DFT results

Calculations on the band of the O-H stretch of hydrogen-bonded OH bonded to Hf and Si (one mode per cell) at the reacting site after the step O-SiMe3* + HfCl4 → O-HfCl3* + SiMe3Cl (earlier: SiMe3(NMe2) binds at O-H and loses NMe2 as HNMe2) on α-cristobalite SiO<sub>2</sub>(101) surface with 4.9 single silanol groups per nm² (cell area 1.6 nm²) with r²SCAN+rVV10 (remark: such values missed their lab check in r2SCAN+rVV10; the product may have lower forms; rough for a hydrogen-bonded group) yield an anharmonic frequency (Morse estimate) of 3325 cm-1.
Calculations on the band of the O-H stretch of weakly hydrogen-bonded OH bonded to two Hf (one mode per cell) at the reacting site before the step O-H* + (O)2HfCl2* → (O)3HfCl* + HCl (earlier: HfCl4 binds at O-H and loses Cl as HCl, then the grafted group loses Cl as HCl to another O-H; one surface proton had also moved) on OH-terminated monoclinic HfO<sub>2</sub>(001) (7.6 bridging OH nm⁻²) (cell area 1.1 nm²) with r²SCAN+rVV10 (remark: such values missed their lab check in r2SCAN+rVV10; rough for a hydrogen-bonded group) yield an anharmonic frequency (Morse estimate) of 3596 cm-1.